* Ga$_3$Cu$_3$Rh (space group P6$_3$/m, No. 176): r²SCAN resistivity times mean free path along worst axis 16.3 ×10⁻¹⁶ Ω m²